Within r²SCAN+rVV10, ordered CdBr0.5Cl1.5 [Pm] is found to have an effective mass of electrons of 0.36 m₀.